YbPtGe [Pnma], (001) face, 14.9 Å film by TM (remark: doubtful: it includes the strain energy of another functional's geometry) → E_surf 1.58 J/m^2
ScS [P63/mmc], (11-20) surface, 5.4 Å film by GGA-PBEsol → E_surf 1.24 J/m^2
AgCd2GaSe4 [I-42m], (100) surface, 12.0 Å film by LDA (remark: doubtful: it includes the strain energy of another functional's geometry) → E_surf 0.74 J/m^2
Pd2In [Pnma], (001) face, 12.4 Å film by r²SCAN → E_surf 1.31 J/m^2
Au5Sn4 [I4/m], (110) surface, 14.4 Å film by GGA-PBEsol → E_surf 0.44 J/m^2
HfNi2B2 [I4/mmm], (100) surface, 5.1 Å film by r²SCAN → E_surf 3.24 J/m^2
Sr3Au2Sn [P4/mmm], (101) face, 10.8 Å film by PET-MAD-S 1.6 (machine-learned potential) → E_surf 0.82 J/m^2
GaAlS3 [Pnma], (010) surface, 5.3 Å film by LDA (remark: doubtful: it includes the strain energy of another functional's geometry) → E_surf 0.71 J/m^2
YbNi4As2 [P42/mnm], (001) face, 3.7 Å film by GGA-PBEsol → E_surf 1.68 J/m^2
CaHfN2 [R-3m], (11-20) surface, 11.4 Å film by SCAN+rVV10 (remark: doubtful: it includes the strain energy of another functional's geometry) → E_surf 2.42 J/m^2
Rh4Cu [I4/m], (110) surface, 12.6 Å film by GGA-PBEsol → E_surf 2.89 J/m^2
In4AlN2As3 [R3m], (11-20) face, 5.9 Å film by PET-OMat-S (machine-learned potential) → E_surf 0.46 J/m^2
scheelite-type BaMoO4 [I41/a], (001) face, 6.3 Å film by GGA-PBEsol → E_surf 0.36 J/m^2
Mg3Y3PtPd2 [P-62m], (10-10) face, 12.6 Å film by WC (remark: doubtful: it includes the strain energy of another functional's geometry) → E_surf 1.36 J/m^2
Y6Rh5Ga [Immm], (001) surface, 21.7 Å film by MACE-MPA-0 (machine-learned potential) → E_surf 1.07 J/m^2
BaPbCl4 [P4/mmm], (101) face, 4.1 Å film by rSCAN (remark: doubtful: it includes the strain energy of another functional's geometry) → E_surf 0.22 J/m^2
Ba2PdO3 [Immm], (001) surface, 6.6 Å film by LDA (remark: doubtful: it includes the strain energy of another functional's geometry) → E_surf 0.64 J/m^2
Fe2Co2Ni [R3m], (11-20) face, 4.9 Å film by EAM (force field) → E_surf 2.02 J/m^2
BaSnS3 [Pnma], (010) face, 7.9 Å film by r2SCAN+D3(BJ) → E_surf 0.58 J/m^2
CaV2O6 [C2/c], (001) face, 11.1 Å film by r²SCAN → E_surf 0.63 J/m^2
ilmenite-type ZnSnO3 [R-3], (0001) surface, 4.7 Å film by GGA-PBEsol → E_surf 0.45 J/m^2
CoPtNi2 [I4/mmm], (100) surface, 9.0 Å film by GGA-PBEsol → E_surf 2.57 J/m^2
CaPtP [P-6m2], (11-20) face, 22.1 Å film by vdW-DF (remark: doubtful: it includes the strain energy of another functional's geometry) → E_surf 1.14 J/m^2
SrCaAg [C2/m], (110) face, 12.1 Å film by PET-OMat-S (machine-learned potential) → E_surf 0.48 J/m^2
hcp Ba [P63/mmc], (0001) surface, 3.6 Å film by MS-PBEl → E_surf 0.31 J/m^2
MgCdZn2O4 [I-4m2], (100) face, 11.1 Å film by LDA (remark: doubtful: it includes the strain energy of another functional's geometry) → E_surf 0.84 J/m^2
LaHf2Ir2 [I4/mmm], (100) face, 4.5 Å film by PET-OMAD-S (machine-learned potential) → E_surf 1.50 J/m^2
TiTe4 [P4/mcc], (110) face, 9.1 Å film by MACE-MPA-0 (machine-learned potential) → E_surf 0.16 J/m^2
Pt [I4/mmm], (110) face, 11.9 Å film by LDA (remark: doubtful: it includes the strain energy of another functional's geometry) → E_surf 1.88 J/m^2 [experiment: Pt (Fm-3m): mean surface energy = 2.28 J/m² (polycrystal)]
Mg2TiAu3 [P4/mmm], (101) face, 9.1 Å film by r²SCAN → E_surf 1.30 J/m^2
CaAg2S2 [P-3m1], (11-20) surface, 8.3 Å film by HSE06 → E_surf 0.60 J/m^2
MgTl2Cl4 [C2/m], (100) face, 11.6 Å film by MS0 (remark: doubtful: it includes the strain energy of another functional's geometry) → E_surf 0.11 J/m^2